DFT results

Bi2S3 (R-3m), at 2 GPa by LAK -> calculated band-gap energy 0.00 eV [lab value: Bi2S3 (orthorhombic, Pnma) at ambient pressure: band gap = 1.25 eV]
monoclinic FO2RbSe (P21/m), (001) in-plane biaxial strain of +0.8% by HSE06 hybrid DFT -> calculated band-gap energy 5.22 eV
trigonal tantalum tungsten nitride (Ta2WN3) (P3), (0001) in-plane biaxial strain of -4.5% by GGA-PBEsol -> calculated band-gap energy 0.00 eV
monoclinic lead(II) oxalate (C2/c), (010) in-plane biaxial strain of +0.8% by HSE06 hybrid DFT -> calculated band-gap energy 4.29 eV
KNaAl2Ge2 (P4mm), at 8 GPa by GGA-PBEsol -> calculated band-gap energy 0.00 eV
Fe3B (Pnma), +1.5% uniaxial strain along [001], other dimensions held by HSE06 hybrid DFT -> calculated band-gap energy 0.00 eV
orthorhombic calcium gold silicide (CaAu5Si2) (Immm), +1% [010] uniaxial strain, lateral dimensions fixed by HSE06 hybrid DFT -> calculated band-gap energy 0.00 eV
tetragonal B2CuLa2N2Rh (P-4m2) by HSE06 hybrid DFT -> calculated band-gap energy 0.00 eV